Relaxed structures from a DFT study of Re on In's site in InAlP2 (P-4m2)

They can include metastable forms and reference structures, such as a clean host or a free molecule. Learned potentials proposed many of the starting structures, and made any amorphous part.

A periodic cell (Al24In23P48Re, charge -2), relaxed in r2SCAN:
96
Lattice="0 8.0328 11.3876 8.0328 -12.0491 0 8.0328 12.0491 0" pbc="T T T"
In 8.033 -8.151 0.049
In 8.033 -4.028 0.01
Re 16.044 -0.006 0.029
In 8.03 4.036 0.008
In 8.03 8.158 0.046
P 8.036 -10.261 1.492
P 8.03 -6.048 1.538
P 3.994 -1.989 1.55
P 4.015 6.023 1.534
P 12.045 6.023 1.531
P 8.027 6.054 1.538
P 8.038 10.259 1.498
P 8.03 -2.003 1.551
P 12.073 -1.989 1.553
P 3.994 1.993 1.553
P 8.03 2.012 1.554
P 12.07 1.995 1.551
Al 6.02 -6.02 2.838
Al 10.038 -6.019 2.837
Al 6.002 -1.999 2.832
Al 10.057 -1.995 2.831
Al 1.963 1.973 2.837
Al 6.002 2.005 2.837
Al 10.058 2.009 2.832
Al 14.102 1.977 2.837
Al 6.021 6.024 2.84
Al 10.035 6.024 2.837
Al 6.071 10.078 2.842
Al 9.998 10.075 2.839
P 6.017 -4.01 4.128
P 10.053 -4.006 4.123
P 6.019 0.002 4.144
P 10.046 0.008 4.141
P 2.006 4.017 4.122
P 6.02 4.017 4.14
P 10.043 4.017 4.137
P 14.06 4.016 4.123
P 6.027 8.033 4.125
P 10.037 8.034 4.124
P 2.011 -0.004 4.173
P 14.054 0.004 4.177
In 8.033 -8.028 5.678
In 8.036 -4.012 5.67
In 4.013 -0.003 5.718
In 8.033 0.005 5.69
In 12.048 -0.007 5.716
In 4.005 4.032 5.699
In 8.033 4.021 5.693
In 12.057 4.024 5.696
In 4.024 8.035 5.691
In 8.031 8.03 5.679
In 12.042 8.034 5.694
In 8.035 12.049 5.713
P 8.031 -6.019 7.208
P 8.032 -2.01 7.213
P 8.034 2.016 7.249
P 8.03 6.028 7.247
P 4.017 2.017 7.255
P 12.044 2.014 7.253
P 4 6.037 7.259
P 12.053 6.032 7.255
P 3.999 10.029 7.264
P 8.028 10.025 7.252
P 12.054 10.031 7.262
P 8.031 14.068 7.251
Al 6.015 6.033 8.541
Al 10.042 6.03 8.544
Al 14.089 6.086 8.546
Al 6.015 10.034 8.545
Al 10.039 10.034 8.546
Al 6.057 -2.064 8.55
Al 9.999 -2.072 8.562
Al 6.025 1.999 8.558
Al 10.037 1.994 8.562
Al 1.963 6.089 8.561
Al 6.024 14.078 8.558
Al 10.035 14.081 8.559
P 6.045 -0.022 9.824
P 10.02 -0.027 9.829
P 1.988 4.047 9.832
P 6.026 4.021 9.84
P 10.043 4.019 9.841
P 14.074 4.047 9.825
P 6 8.035 9.84
P 10.066 8.032 9.844
P 6.023 12.051 9.837
P 10.04 12.052 9.836
P 1.772 8.035 9.931
P 14.268 8.037 9.902
In 3.894 8.035 11.34
In 12.164 8.035 11.344
In 3.994 4.039 11.384
In 12.073 4.037 11.386
In 8.03 8.038 11.378
In 3.994 12.03 11.383
In 12.071 12.032 11.379

A periodic cell (Al24In23P48Re, charge -1, atomic moments summing to 0.6 μB), relaxed in r2SCAN:
96
Lattice="0 8.0328 11.3876 8.0328 -12.0491 0 8.0328 12.0491 0" pbc="T T T"
In 8.037 -8.128 0.035
In 4.004 -4.003 0.001
In 8.033 -4.03 0.006
In 12.063 -4.004 0.003
In 8.031 0.006 0.001
In 4.004 4.007 0.002
In 8.032 4.04 0.007
In 12.064 4.008 0.001
In 8.032 8.132 0.032
Re 8.028 12.041 0.017
P 8.031 -10.245 1.473
P 8.03 -6.052 1.541
P 4.015 6.025 1.546
P 12.046 6.026 1.546
P 8.028 6.06 1.545
P 8.031 10.238 1.48
P 4.003 -1.996 1.551
P 8.032 -2.009 1.551
P 12.062 -1.997 1.553
P 4.002 1.999 1.554
P 8.031 2.02 1.557
P 12.061 2.001 1.553
Al 6.023 -6.027 2.843
Al 10.035 -6.027 2.842
Al 6.011 -2.002 2.838
Al 10.049 -2.001 2.838
Al 1.976 1.976 2.836
Al 6.009 2.011 2.845
Al 10.052 2.012 2.843
Al 14.086 1.977 2.836
Al 6.022 6.032 2.846
Al 10.034 6.033 2.845
Al 6.052 10.072 2.839
Al 10.011 10.072 2.835
P 6.02 -4.014 4.134
P 10.047 -4.014 4.132
P 6.021 0.003 4.144
P 10.044 0.005 4.143
P 2 4.006 4.126
P 6.021 4.025 4.146
P 10.045 4.024 4.146
P 14.065 4.006 4.126
P 6.03 8.043 4.132
P 10.032 8.047 4.129
P 2.014 -0.005 4.173
P 14.052 0 4.173
In 8.032 -8.031 5.687
In 8.034 -4.013 5.681
In 4.022 -0.006 5.719
In 8.032 0.005 5.692
In 12.043 -0.003 5.714
In 4.003 4.024 5.698
In 8.033 4.023 5.698
In 12.062 4.023 5.698
In 4.022 8.039 5.692
In 8.031 8.034 5.691
In 12.042 8.04 5.691
In 8.032 12.049 5.711
P 8.032 -6.022 7.221
P 8.034 -2.008 7.225
P 8.033 2.014 7.249
P 4.016 2.014 7.256
P 12.046 2.015 7.254
P 3.997 6.037 7.257
P 8.031 6.031 7.253
P 12.06 6.038 7.255
P 4 10.033 7.265
P 8.031 10.032 7.258
P 12.063 10.028 7.269
P 8.032 14.064 7.252
Al 6.013 6.032 8.545
Al 10.045 6.032 8.546
Al 6.015 10.038 8.549
Al 6.057 -2.04 8.563
Al 10.008 -2.043 8.564
Al 6.025 2.003 8.555
Al 10.037 2.002 8.556
Al 1.972 6.061 8.563
Al 14.085 6.063 8.556
Al 10.044 10.036 8.551
Al 6.024 14.071 8.555
Al 10.037 14.07 8.557
P 6.038 -0.011 9.836
P 10.031 -0.013 9.836
P 1.997 4.033 9.838
P 6.024 4.02 9.84
P 10.044 4.02 9.841
P 14.067 4.036 9.834
P 6 8.035 9.845
P 10.066 8.033 9.849
P 6.023 12.052 9.84
P 10.043 12.051 9.841
P 1.807 8.035 9.929
P 14.255 8.037 9.922
In 3.926 8.036 11.361
In 12.139 8.035 11.364

A periodic cell (Al24In23P48Re, charge +1, atomic moments summing to 0.8 μB), relaxed in r2SCAN:
96
Lattice="0 8.0328 11.3876 8.0328 -12.0491 0 8.0328 12.0491 0" pbc="T T T"
In 3.995 0.004 0.024
In 8.026 0.009 0.008
In 12.058 0.004 0.026
Re 16.053 0 0.006
In 4.02 4.027 0.003
In 8.029 4.047 0.001
In 12.041 4.029 0.002
P 8.028 -10.223 1.436
P 8.029 10.22 1.427
P 8.029 -6.068 1.54
P 4.021 -2.013 1.544
P 8.03 -2.021 1.537
P 12.037 -2.014 1.544
P 4.019 2.016 1.549
P 12.04 2.019 1.549
P 8.03 2.032 1.554
P 4.011 6.027 1.555
P 12.044 6.028 1.556
P 8.026 6.077 1.55
Al 6.021 -6.038 2.841
Al 10.033 -6.039 2.842
Al 6.029 -2.007 2.843
Al 10.027 -2.01 2.844
Al 2.017 1.972 2.831
Al 14.04 1.972 2.833
Al 6.016 6.046 2.848
Al 10.036 6.047 2.848
Al 6.006 10.074 2.825
Al 10.05 10.078 2.822
Al 6.022 2.019 2.857
Al 10.034 2.018 2.857
P 6.022 -4.022 4.128
P 10.038 -4.025 4.131
P 6.02 0 4.14
P 10.037 -0.003 4.139
P 1.987 3.991 4.121
P 6.017 4.039 4.146
P 10.041 4.037 4.145
P 14.069 3.993 4.119
P 6.035 8.064 4.125
P 10.023 8.07 4.12
P 2.01 -0.006 4.162
P 14.045 -0.006 4.16
In 8.028 -4.013 5.68
In 4.031 -0.005 5.714
In 8.029 0.009 5.689
In 12.025 -0.004 5.711
In 3.995 4.021 5.691
In 8.029 4.025 5.696
In 12.061 4.018 5.689
In 16.06 4.008 5.689
In 4.014 8.046 5.68
In 8.03 8.041 5.693
In 12.043 8.047 5.676
In 8.027 12.049 5.705
P 8.028 -6.021 7.229
P 8.03 -2.009 7.234
P 4.009 2.015 7.247
P 8.028 2.011 7.24
P 12.047 2.014 7.245
P 8.026 6.035 7.244
P 12.067 6.046 7.247
P 8.028 14.062 7.245
P 3.983 6.046 7.254
P 3.991 10.026 7.27
P 8.029 10.037 7.252
P 12.066 10.02 7.269
Al 6.021 2.017 8.536
Al 10.034 2.017 8.533
Al 6.008 6.026 8.535
Al 10.042 6.027 8.533
Al 14.081 6.02 8.55
Al 6.014 10.048 8.545
Al 10.041 10.046 8.546
Al 6.019 14.056 8.539
Al 10.034 14.052 8.539
Al 6.054 -1.993 8.558
Al 10.005 -1.998 8.56
Al 1.969 6.017 8.558
P 6.015 0.007 9.838
P 10.05 0.007 9.834
P 2.014 4.012 9.834
P 6.019 4.019 9.829
P 10.04 4.02 9.828
P 14.043 4.02 9.833
P 5.991 8.035 9.833
P 10.063 8.034 9.834
P 6.021 12.055 9.838
P 10.039 12.051 9.839
P 1.813 8.033 9.962
P 14.237 8.038 9.953
In 8.035 -0.028 11.356
In 4.021 4.01 11.385
In 8.029 3.995 11.377
In 12.036 4.01 11.386
In 8.029 16.095 11.351

A periodic cell (Al12In11P24Re, charge +2, net moment 2 μB), relaxed in HSE06:
48
Lattice="-4.0164 -8.0328 -5.6938 4.0164 -8.0328 5.6938 -8.0328 4.0164 5.6938" pbc="T T T"
Al -6.083 -6.069 -2.859
P -2.031 -11.999 -1.562
P -6.017 -8.043 -1.551
P -2.05 -4.074 -1.578
P -6.057 -4.047 -1.583
P -2.018 -8.045 -1.536
In -4.029 -12.02 0.004
In -4.026 -8.047 0.028
In -8.027 -4.028 0.034
In -4.048 -4.045 -0.01
P -0.022 -14.222 1.397
P -0.003 -1.849 1.387
P -8.007 -6.04 1.54
P -3.999 -6.03 1.549
P -8.021 -2.001 1.529
P -4.031 -2.03 1.524
P -4.041 -10.055 1.596
P 0.022 -10.057 1.577
P 0.04 -6.01 1.569
Al -10.001 -5.98 2.816
Al -5.998 -6.013 2.847
Al -1.988 -6.009 2.841
Al -10.014 -2.069 2.817
Al -6.024 -2.025 2.844
Al -2.046 -1.974 2.819
Al -6.061 -9.995 2.871
Al -2.008 -10.046 2.853
P -1.951 -8.025 4.131
P -6.028 -4.016 4.147
P -1.977 -3.984 4.105
P -6.02 -0.02 4.145
P -5.993 -8.01 4.158
P -6.22 -12.046 4.289
P 2.176 -8.031 4.271
In -8.024 -8.006 5.64
In -8.047 -0.03 5.631
In -3.97 -8.024 5.686
Re 3.996 -8.033 5.692
In -8.022 -4.019 5.701
In -3.998 -4.002 5.655
In -4.013 -0.007 5.689
In -0.008 -8.018 5.758
P -4.014 -6.005 7.222
P -4.002 -2.016 7.233
P -0.055 -5.983 7.264
Al -5.982 -6.082 8.542
Al -5.971 -1.95 8.546
Al -2.069 -6.06 8.563

A periodic cell (Al12In11P24Re), relaxed in HSE06 with forces of up to 0.11 eV/Å left:
48
Lattice="-4.0164 -8.0328 -5.6938 4.0164 -8.0328 5.6938 -8.0328 4.0164 5.6938" pbc="T T T"
Al -6.028 -6.04 -2.892
P -2.018 -12.001 -1.576
P -6.025 -8.025 -1.563
P -2.011 -8.021 -1.553
P -6.04 -4.03 -1.58
P -2.024 -4.032 -1.577
In -4.012 -12.029 -0.005
In -8.033 -8.018 -0.009
In -4.023 -8.032 0.004
In 0.001 -8.02 0.006
In -8.065 -4.008 -0.02
In -4.027 -4.009 -0.02
In -0.009 -3.969 -0.012
P -0.018 -14.212 1.398
P -0.004 -1.817 1.394
P -8.025 -6.008 1.535
P -4.007 -6.011 1.539
P -8.034 -2.002 1.537
P -4.026 -2.002 1.533
P -4.036 -10.04 1.573
P 0.016 -10.039 1.562
P 0.033 -5.994 1.554
Al -2.006 -10.032 2.845
Al -10.054 -5.98 2.799
Al -6.017 -6.011 2.841
Al -1.99 -6.004 2.837
Al -10.063 -2.025 2.801
Al -6.028 -1.998 2.839
Al -1.999 -1.969 2.796
Al -6.052 -10.033 2.887
P -6.016 -8.008 4.149
P -1.979 -8.014 4.137
P -6.028 -4.004 4.141
P -1.989 -3.978 4.112
P -6.029 0.006 4.138
P -6.203 -12.032 4.277
P 2.164 -8.013 4.262
In -8.037 -8.044 5.684
In -3.998 -8.021 5.691
In 0.033 -8.007 5.705
Re 3.997 -8.015 5.682
In -4.003 -3.993 5.675
P -4.017 -6.005 7.231
P -4.007 -1.992 7.236
P -0.039 -5.992 7.257
Al -6 -6.008 8.564
Al -2.048 -5.997 8.577
Al -5.991 -1.991 8.567

A periodic cell (Al12In11P24Re, charge -1, net moment 1 μB), relaxed in HSE06:
48
Lattice="-4.0164 -8.0328 -5.6938 4.0164 -8.0328 5.6938 -8.0328 4.0164 5.6938" pbc="T T T"
Al -2.04 -10.008 -2.865
Al -5.995 -6.042 -2.873
Al -2.04 -6.032 -2.865
P -2.001 -12.037 -1.573
P -6.04 -4.027 -1.561
P -2.008 -4.009 -1.565
P -6.027 -8.025 -1.538
P -2.005 -8.022 -1.534
In -8.118 -4.005 -0.052
In -3.995 -12.053 -0.005
In -0.004 -12.122 0.023
In -4.017 -8.04 0.015
In 0.002 -8.025 0.019
In -4.017 -3.998 -0.014
In -0.009 -3.917 0.027
P 0 -14.246 1.455
P 0.013 -10.057 1.548
P -8.05 -5.998 1.536
P -4.015 -6.012 1.546
P 0.025 -5.991 1.546
P -8.049 -2.012 1.537
P -4.011 -1.993 1.546
P 0.005 -1.787 1.451
P -4.022 -10.055 1.567
Al -1.996 -10.041 2.846
Al -6.039 -6.02 2.836
Al -1.99 -6.019 2.837
Al -6.035 -1.991 2.829
Al -1.974 -1.969 2.816
Al -6.058 -10.067 2.864
P -6.037 -8.032 4.13
P -1.98 -8.026 4.143
P -6.036 -4.005 4.131
P -1.983 -3.996 4.117
P -6.05 0.019 4.128
P -6.232 -12.046 4.223
P 2.192 -8.026 4.219
In -4.015 -8.04 5.673
In 0.082 -8.02 5.669
Re 4.001 -8.017 5.69
In -4.006 -4.005 5.662
In -4.04 0.024 5.681
P -4.02 -6.021 7.205
P -4.017 -1.997 7.211
P -0.003 -6.02 7.25
Al -2.037 -5.987 8.542
Al -5.998 -5.993 8.552
Al -5.995 -2.025 8.557

A periodic cell (Al12In11P24Re, charge +4), relaxed in HSE06:
48
Lattice="-4.0164 -8.0328 -5.6938 4.0164 -8.0328 5.6938 -8.0328 4.0164 5.6938" pbc="T T T"
Al -6.126 -6.079 -2.827
P -2.076 -4.081 -1.577
P -6.056 -4.041 -1.595
P -2.037 -12.011 -1.55
P -6.013 -8.056 -1.547
P -2.027 -8.054 -1.528
In -4.041 -12.006 0
In -4.027 -8.035 0.033
In -4.068 -4.06 -0.001
Re -0.033 -0.003 0.01
In -7.96 -4.026 0.075
P -0.021 -14.262 1.379
P 0.013 -1.831 1.355
P -8.008 -6.057 1.538
P -8.022 -1.979 1.522
P -4.034 -2.043 1.529
P -4.025 -10.056 1.6
P 0.016 -10.043 1.581
P -4.003 -6.036 1.565
P 0.026 -6.02 1.571
Al -6.041 -9.925 2.822
Al -9.963 -5.987 2.843
Al -5.998 -5.995 2.848
Al -1.991 -5.996 2.839
Al -9.978 -2.077 2.84
Al -6.031 -2.032 2.84
Al -2.073 -1.978 2.836
Al -2.003 -10.039 2.857
P -1.942 -8.014 4.114
P -6.025 -4.009 4.145
P -1.968 -3.982 4.097
P -5.976 -8.001 4.17
P -6.014 -0.022 4.15
P 2.211 -8.044 4.304
P -6.289 -12.036 4.354
In -8.017 -7.942 5.612
In -3.993 -3.992 5.634
In -8.061 -0.093 5.596
In -3.943 -8.009 5.682
In -8.012 -4.017 5.694
In -4.011 -0.015 5.692
In -0.069 -8.029 5.788
P -4.01 -5.984 7.213
P -3.993 -2.032 7.242
P -0.055 -5.967 7.257
Al -5.986 -6.126 8.506
Al -2.066 -6.115 8.519
Al -5.979 -1.916 8.509

A periodic cell (Al12In11P24Re, charge -4), relaxed in HSE06:
48
Lattice="-4.0164 -8.0328 -5.6938 4.0164 -8.0328 5.6938 -8.0328 4.0164 5.6938" pbc="T T T"
Al -2.105 -10.032 -2.908
Al -2.098 -6.023 -2.911
Al -5.961 -5.976 -2.849
P -2.024 -12.089 -1.617
P -2.04 -8.031 -1.569
P -2.031 -3.982 -1.605
P -6.02 -8.016 -1.545
P -6.014 -3.975 -1.524
In -8.185 -3.997 -0.132
In -0.03 -12.22 0.013
In -4.03 -8.058 0.03
In -0.043 -8.038 0.001
In -4.006 -3.967 0.007
In -0.058 -3.837 0.034
P -0.039 -14.328 1.45
P -0.048 -1.706 1.446
P -0.059 -10.099 1.461
P -8.08 -5.987 1.513
P -0.056 -5.973 1.471
P -8.086 -2.016 1.511
P -4.021 -10.081 1.577
P -4.017 -6.02 1.553
P -4.031 -2.039 1.638
Al -6.067 -6.049 2.817
Al -6.089 -1.994 2.824
Al -1.956 -2.02 2.843
Al -6.088 -10.137 2.875
Al -1.987 -9.978 2.887
Al -1.996 -6.127 2.893
P 2.027 -8.051 3.889
P -6.05 -8.069 4.109
P -1.978 -4.063 4.14
P -6.069 -4.026 4.121
P -6.09 0.034 4.119
P -1.784 -8.053 4.244
P -6.394 -12.039 4.302
In -3.923 -8.071 5.565
Re 3.688 -8.019 5.62
In -4.046 0.039 5.64
In 0.03 -4.073 5.706
In -4.023 -4.036 5.652
In 0.991 -8.007 6.2
P -4.028 -6.073 7.152
P -4.026 -1.992 7.157
P -0.022 -5.962 7.375
Al -6.052 -6.027 8.428
Al -6.05 -2.032 8.444
Al -2.091 -5.921 8.582

A periodic cell (Al12In11P24Re, charge -3, net moment 1 μB), relaxed in HSE06:
48
Lattice="-4.0164 -8.0328 -5.6938 4.0164 -8.0328 5.6938 -8.0328 4.0164 5.6938" pbc="T T T"
P -3.98 -6.289 -4.216
Al -2.063 -10.022 -2.868
Al -5.942 -6.062 -2.887
Al -2.042 -6.034 -2.866
P -1.989 -12.075 -1.581
P -5.996 -4.039 -1.561
P -1.973 -3.996 -1.563
P -6.02 -8.04 -1.523
P -1.996 -8.03 -1.532
In -8.124 -4.005 -0.095
In -4.003 -8.06 0.017
In -0.005 -8.036 0.034
In -3.985 -3.998 -0.016
In -0.018 -12.194 0.066
In -0.009 -3.874 0.077
P 0.006 -10.075 1.536
P -8.064 -5.992 1.531
P -4.02 -6.023 1.547
P 0.012 -6.002 1.55
P -8.049 -2.032 1.539
P 0.003 -1.738 1.479
P -4.008 -10.082 1.561
P -4.005 -1.998 1.562
Al -6.058 -6.04 2.832
Al -6.039 -1.99 2.831
Al -1.948 -1.982 2.812
Al -6.056 -10.113 2.865
Al -1.989 -10.057 2.85
Al 2.024 -9.993 2.873
Al -1.999 -6.056 2.851
Al 2.029 -6.099 2.881
P -6.071 -8.059 4.123
P -6.043 -4.019 4.13
P -1.983 -4.029 4.122
P -6.055 0.022 4.137
P -6.231 -12.05 4.218
P -2.009 -8.052 4.169
P 2.182 -8.051 4.221
In -4.051 -8.052 5.677
In 0.106 -8.035 5.658
Re 3.996 -8.033 5.673
In 0.038 -4.059 5.687
In -4.005 -4.029 5.663
In -4.04 0.014 5.69
P -4.026 -6.03 7.215
P -4.027 -2.023 7.213
P 0.021 -6.048 7.264
Al -2.024 -5.968 8.55

A periodic cell (Al12In11P24Re, charge +3, net moment 1 μB), relaxed in HSE06 with forces of up to 0.13 eV/Å left:
48
Lattice="-4.0164 -8.0328 -5.6938 4.0164 -8.0328 5.6938 -8.0328 4.0164 5.6938" pbc="T T T"
Al -6.112 -6.075 -2.852
P -2.038 -11.996 -1.554
P -6.01 -8.051 -1.551
P -2.072 -4.087 -1.578
P -6.072 -4.049 -1.593
P -2.02 -8.048 -1.536
In -4.041 -12.006 0.005
In -4.022 -8.047 0.031
In -4.069 -4.055 -0.004
In -7.999 -4.026 0.063
P -0.025 -14.271 1.399
P 0.001 -1.817 1.384
P -8.003 -6.05 1.538
P -8.021 -1.986 1.525
P -4.032 -2.038 1.521
P -4.037 -10.051 1.598
P 0.023 -10.057 1.583
P -4.001 -6.035 1.552
P 0.033 -6.009 1.571
Al -9.982 -5.98 2.822
Al -5.995 -6.004 2.848
Al -1.992 -6.001 2.839
Al -9.998 -2.077 2.821
Al -6.027 -2.024 2.845
Al -2.059 -1.978 2.823
Al -6.048 -9.97 2.864
Al -2.009 -10.046 2.851
P -1.933 -8.022 4.119
P -6.026 -4.011 4.145
P -1.977 -3.981 4.101
P -5.978 -8.003 4.166
P -6.015 -0.022 4.153
P -6.269 -12.037 4.282
P 2.223 -8.041 4.267
In -8.017 -7.969 5.616
In -3.996 -4 5.649
In -8.058 -0.061 5.607
In -3.949 -8.012 5.685
Re 3.996 -8.034 5.691
In -8.016 -4.019 5.696
In -4.009 -0.014 5.693
In -0.037 -8.017 5.785
P -4.012 -5.994 7.226
P -3.995 -2.03 7.247
P -0.063 -5.969 7.259
Al -5.981 -6.109 8.534
Al -5.976 -1.928 8.537
Al -2.068 -6.078 8.559

A periodic cell (Al12In11P24Re, charge -2, net moment 2 μB), relaxed in HSE06:
48
Lattice="-4.0164 -8.0328 -5.6938 4.0164 -8.0328 5.6938 -8.0328 4.0164 5.6938" pbc="T T T"
Al -2.06 -10.02 -2.882
Al -5.969 -6.051 -2.892
Al -2.048 -6.032 -2.881
P -1.996 -12.051 -1.576
P -6.016 -4.033 -1.568
P -1.992 -4.01 -1.564
P -6.025 -8.037 -1.539
P -1.997 -8.028 -1.547
In -8.099 -4.009 -0.059
In -0.01 -12.162 0.05
In -4.006 -8.046 0
In -0.006 -8.03 0.023
In -4.003 -4.005 -0.018
In -0.012 -3.898 0.057
P 0.015 -14.29 1.455
P 0.009 -10.066 1.54
P -8.05 -6.004 1.537
P -4.018 -6.022 1.543
P -8.042 -2.018 1.542
P -0.01 -1.764 1.459
P -4.017 -10.06 1.553
P 0.018 -5.997 1.551
P -4.015 -2.004 1.551
Al -1.996 -10.048 2.844
Al -6.043 -6.03 2.84
Al -1.998 -6.041 2.846
Al -6.034 -1.992 2.838
Al -1.966 -1.986 2.808
Al -6.042 -10.086 2.872
Al 2.016 -10.001 2.879
Al 2.025 -6.074 2.887
P -6.049 -8.041 4.135
P -6.034 -4.012 4.141
P -1.993 -4.018 4.125
P -6.047 0.016 4.143
P -6.179 -12.041 4.224
P -2.003 -8.041 4.156
P 2.158 -8.042 4.236
In -4.032 -8.038 5.687
In 0.082 -8.032 5.669
In -4.003 -4.02 5.68
In 0.025 -4.037 5.684
In -4.03 0.009 5.691
P -4.022 -6.024 7.233
P -4.02 -2.013 7.23
P 0.003 -6.032 7.252
Al -2.019 -5.977 8.561
Re -4.017 -4.015 11.365

A periodic cell (Al12In11P24Re, charge -2), relaxed in HSE06:
48
Lattice="-4.0164 -8.0328 -5.6938 4.0164 -8.0328 5.6938 -8.0328 4.0164 5.6938" pbc="T T T"
Al -5.965 -6.055 -2.869
Al -2.049 -10.017 -2.849
Al -2.043 -6.036 -2.847
P -1.992 -12.068 -1.578
P -6.027 -4.031 -1.558
P -1.99 -3.994 -1.564
P -6.027 -8.034 -1.524
P -2.007 -8.029 -1.517
In -8.133 -4.008 -0.067
In -0.012 -12.153 0.044
In -4.019 -8.053 0.024
In 0.003 -8.033 0.026
In -4.005 -3.999 -0.015
In -0.007 -3.901 0.053
P 0.019 -14.281 1.482
P 0.011 -10.06 1.548
P -8.061 -5.999 1.542
P -4.019 -6.018 1.55
P 0.015 -6.004 1.548
P -8.055 -2.022 1.546
P 0.013 -1.767 1.483
P -4.016 -10.076 1.568
P -4.001 -1.994 1.556
Al -1.993 -10.051 2.847
Al -6.049 -6.032 2.836
Al -1.996 -6.038 2.843
Al -6.034 -1.993 2.828
Al -1.956 -1.972 2.822
Al -6.062 -10.098 2.86
P -6.054 -8.051 4.123
P -6.036 -4.013 4.129
P -1.979 -4.014 4.116
P -6.056 0.02 4.127
P -6.252 -12.056 4.21
P -1.996 -8.04 4.151
P 2.21 -8.037 4.212
In -4.032 -8.052 5.675
In 0.098 -8.027 5.654
Re 4.002 -8.026 5.701
In -4.004 -4.015 5.661
In 0.032 -4.044 5.687
In -4.045 0.022 5.685
P -4.016 -6.029 7.199
P -4.02 -2.005 7.204
P 0.02 -6.037 7.259
Al -2.028 -5.979 8.538
Al -5.991 -5.978 8.552
Al -5.997 -2.061 8.556

A periodic cell (Al12In11P24Re, charge +1, net moment 3 μB), relaxed in HSE06:
48
Lattice="-4.0164 -8.0328 -5.6938 4.0164 -8.0328 5.6938 -8.0328 4.0164 5.6938" pbc="T T T"
Al -6.056 -6.056 -2.831
P -2.006 -12.036 -1.553
P -6.075 -4.035 -1.551
P -2.036 -4.035 -1.555
P -6.024 -8.035 -1.525
P -2.009 -8.035 -1.51
In -4.01 -12.042 0.003
In -4.022 -8.043 0.038
In -8.115 -4.019 0
In -4.048 -4.024 0.001
In -0.014 -3.953 -0.015
P -0.003 -14.244 1.504
P -8.037 -6.021 1.542
P 0.03 -5.987 1.546
P -8.042 -2.006 1.532
P -4.016 -2.011 1.541
P 0.009 -1.815 1.493
P -4.023 -10.062 1.583
P 0.015 -10.081 1.554
P -4.008 -6.021 1.558
Al -6.061 -10.025 2.838
Al -6.023 -6.021 2.844
Al -1.985 -6.017 2.839
Al -6.034 -2.008 2.834
Al -2.023 -1.974 2.849
Al -1.998 -10.053 2.854
Al -10.016 -5.989 2.861
Al -10.024 -2.043 2.86
P -6.012 -8.035 4.142
P -1.934 -8.032 4.135
P -6.034 -4.012 4.133
P -1.976 -3.999 4.116
P -6.045 0.003 4.135
P -6.238 -12.057 4.186
P 2.195 -8.039 4.171
In -4.004 -4.008 5.647
In -8.017 -8.093 5.681
In -3.975 -8.044 5.662
In 0.074 -8.03 5.709
Re 3.996 -8.026 5.693
In -8.016 -4.019 5.713
In -4.038 0.013 5.684
P -4.018 -6.024 7.188
P -0.015 -6.012 7.249
P -4.012 -2.008 7.204
Al -5.988 -6.064 8.518
Al -2.054 -6.046 8.516
Al -5.982 -1.977 8.524

A periodic cell (Al12In11P24Re, charge +1, net moment 1 μB), relaxed in HSE06 with forces of up to 0.10 eV/Å left:
48
Lattice="-4.0164 -8.0328 -5.6938 4.0164 -8.0328 5.6938 -8.0328 4.0164 5.6938" pbc="T T T"
Al -6.054 -6.057 -2.873
P -2.016 -12.009 -1.559
P -6.021 -8.041 -1.559
P -2.04 -4.059 -1.566
P -6.054 -4.043 -1.573
P -2.02 -8.04 -1.548
In -4.016 -12.031 0.002
In -4.027 -8.044 0.021
In 0.003 -8.036 0.005
In -8.052 -4.029 0.014
In -4.045 -4.032 -0.004
P -0.019 -14.225 1.407
P -0.011 -1.84 1.403
P -8.019 -6.036 1.539
P -8.03 -2.007 1.529
P -4.033 -2.022 1.536
P -4.028 -10.054 1.584
P 0.02 -10.058 1.57
P -4.004 -6.027 1.551
P 0.035 -6.013 1.569
Al -10.031 -5.992 2.807
Al -6.011 -6.017 2.844
Al -1.988 -6.013 2.843
Al -10.041 -2.049 2.809
Al -6.034 -2.017 2.844
Al -2.023 -1.984 2.812
Al -6.048 -10.025 2.876
Al -2.001 -10.049 2.854
P -5.997 -8.017 4.148
P -1.953 -8.027 4.135
P -6.03 -4.017 4.142
P -1.982 -3.991 4.115
P -6.027 -0.012 4.143
P -6.216 -12.044 4.265
P 2.181 -8.035 4.261
In -8.015 -8.029 5.659
In -3.977 -8.027 5.683
In 0.018 -8.024 5.739
Re 4.002 -8.032 5.69
In -4.002 -4.002 5.665
In -8.044 -0.007 5.657
In -4.017 -0.006 5.686
P -4.014 -6.011 7.227
P -4.003 -2.011 7.241
P -0.041 -5.996 7.256
Al -5.991 -6.054 8.557
Al -2.054 -6.036 8.568
Al -5.98 -1.979 8.563

A periodic cell (Al12In11P24Re, charge +2, net moment 2 μB), relaxed in DD-RSH-CAM:
48
Lattice="-4.0164 -8.0328 -5.6938 4.0164 -8.0328 5.6938 -8.0328 4.0164 5.6938" pbc="T T T"
Al -6.083 -6.071 -2.862
P -2.031 -11.996 -1.569
P -6.016 -8.043 -1.557
P -2.052 -4.077 -1.586
P -6.059 -4.05 -1.591
P -2.019 -8.045 -1.541
In -4.028 -12.02 0.004
In -4.026 -8.049 0.029
In -8.031 -4.029 0.032
In -4.05 -4.045 -0.011
P -0.023 -14.225 1.399
P -0.004 -1.846 1.39
P -8.006 -6.04 1.545
P -8.02 -2.002 1.534
P -4.032 -2.03 1.529
P -4.043 -10.057 1.605
P 0.023 -10.058 1.586
P -3.998 -6.03 1.555
P 0.042 -6.009 1.577
Al -10.002 -5.977 2.813
Al -5.997 -6.012 2.848
Al -1.986 -6.009 2.841
Al -10.015 -2.071 2.813
Al -6.024 -2.025 2.844
Al -2.045 -1.972 2.816
Al -6.063 -9.996 2.875
Al -2.008 -10.047 2.854
P -1.948 -8.024 4.125
P -6.029 -4.016 4.142
P -1.975 -3.981 4.096
P -6.019 -0.021 4.139
P -5.992 -8.008 4.153
P -6.226 -12.046 4.286
P 2.18 -8.031 4.267
In -8.024 -8.008 5.64
In -8.048 -0.028 5.63
In -3.968 -8.024 5.686
Re 3.994 -8.033 5.692
In -8.022 -4.019 5.702
In -3.996 -4.001 5.654
In -4.012 -0.007 5.689
In -0.003 -8.017 5.758
P -4.015 -6.004 7.227
P -4.002 -2.016 7.239
P -0.059 -5.982 7.272
Al -5.98 -6.081 8.546
Al -5.968 -1.951 8.55
Al -2.072 -6.058 8.568
